We ran r²SCAN+rVV10 on a metal–ferroelectric–metal stack (P4mm KNbO3 (001) film, CoAl (001) electrodes with Co termination, short-circuited) (17 cation planes thick, ending in NbO2, CsCl-type CoAl strained to fit the film, abrupt single-domain model, at the interface that the polarization points toward) (remark: not checked against measurements) and found that its number of contacts per unit area between film Nb and electrode Al atoms is 6.3 per nm², its minimum distance between Nb in the film and Al in the electrode is 3.13 angstrom and its average length of interfacial contacts between Nb atoms of the film and Al atoms of the electrode is 3.13 angstrom.